Simulation summary

Rh (rhodium metal) [Fm-3m], random distribution of S on the Rh sublattice, 12.0 defects per 100 lattice sites | r2SCAN on PBEsol geometries (remark: many defects may have changed form on relaxing; not fully relaxed) | density of states at the Fermi level 1.2 states/(eV atom)
a-InGaZnO (In:Ga:Zn = 2:1:2), O atom (bonded to 1 In and 2 Zn; to 1 In and 3 Zn without the defect; 1.89 Å from the defect) at an O vacancy (charge +2; the missing O was bonded to 3 In and 1 Zn; nearest metals Zn at 2.0 Å, In at 2.2 Å, In at 2.6 Å, Zn at 2.8 Å and In at 3.2 Å) | LAK on r2SCAN geometries (remark: such values missed their lab check; a learned potential made the glass) | quadrupole coupling C_Q of ¹⁷O 4.51 MHz
non-crystalline SiO<sub>2</sub> carrying 4.1 OH per nm² of surface, N atom (in C6H16N2Zr; bonded to 2 C and Zr; one of 2 alike) of the adsorbed product of the step O-H* + O-Zr(NEtMe)3* → (O)2Zr(NEtMe)2* + HNEtMe (earlier: Zr(NEtMe)4 binds at O-H and loses NEtMe as HNEtMe), at a coverage of 0.69/nm² | PBEsol ΔSCF on r2SCAN+rVV10 geometries (remark: not checked against measurements; one small patch, and a learned potential made the glass; the surface is metastable, as it has a lower form; the product may have lower forms) | core-level N 1s binding-energy shift (relative to N bonded to 2 C and Zr in gaseous Zr(NEtMe)4) 0.59 eV
a-InGaZnO (In:Ga:Zn = 2:1:3), Zn atom (bonded to 3 O; 3.95 Å from the defect) at an O vacancy with one H 2.2 Å away (charge -1; as H on metal; the missing O was bonded to 1 Ga and 2 Zn; the metals nearest to the vacant site are In at 1.6 Å, In at 1.8 Å, Ga at 2.5 Å, Zn at 2.6 Å and Zn at 3.2 Å) | r2SCAN (remark: not checked against measurements; a learned potential made the glass; the structure isn't a minimum in HSE06; metals trap two of the electrons, and in HSE06 such forms are almost never as stable as charge +1; includes a lasting rearrangement of the glass; without the cell's charged background, about 0.2 eV higher per unit of positive charge; with the core hole its sign may differ) | initial-state Zn 1s binding-energy shift (relative to its element's mean in the defect-free film) 0.43 eV | initial-state Zn 1s binding-energy shift (relative to the same atom without the defect) -0.08 eV
anatase TiO2 [I41/amd], Zn on Ti's site, net spin 1 μB at charge -1 and 0 μB at charge -2 | r2SCAN + one-dimensional multiphonon theory with HSE06 coupling (remark: one charge is never the lowest (negative U); other routes probably dominate; such values missed their lab check badly, and real capture can be far faster) | direct multiphonon capture cross-section at 300 K (electron capture at charge -1) 4.7e-21 cm²
H-saturated Si(001)-(2×1) surface, reaction GeH3SiH3(g) + H* → SiH3* + GeH4(g) (exchange with a surface group; the molecule's Si atom gives one of its own H atoms to the leaving group, and takes the surface's) at a surface Si atom, calculated in a cell of 2.36 square nanometers | transition-state theory on HSE06-D3(BJ)//r2SCAN+rVV10 with a ωB97M-V cluster correction (remark: not checked against measurements; a lower path may exist) | log10 of the rate constant of crossing the barrier in s⁻¹ (from the adsorbed state, 800 °C) 3.2 | log10 of the rate constant of crossing the barrier in s⁻¹ (from the adsorbed state, 1000 °C) 4.8
amorphous InZnO_x (In/Zn = 1/2), O atom (neighbours Zn at 1.96 Å (which has 4 O), Zn at 2.01 Å (4 O), In at 2.12 Å (5 O), Zn at 2.28 Å (4 O)), pristine, quenched model 6, 1 eV broadening, energies calibrated against the measured ZnO peak | LAK with a full core hole on r2SCAN geometries (remark: not checked against measurements; a learned potential made the glass) | peak cross-section of the O K-edge absorption (1st of 2 peaks) 1.07 Mb | peak cross-section of the O K-edge absorption (2nd of 2 peaks) 1.05 Mb
O vacancy with added H and F near the interface of nitrided SiO2 on the polar faces of 4H-SiC, 0.9 Å into nitrided a-SiO<sub>2</sub> from interface 1 (Si-face 4H-SiC(0001)/SiO<sub>2</sub>) | TASK (remark: one site in one model; shallow levels aren't counted) | stable charge with the Fermi level at the VBM of 4H-SiC 2 e | stable charge with the Fermi level at the CBM of 4H-SiC 0.00 e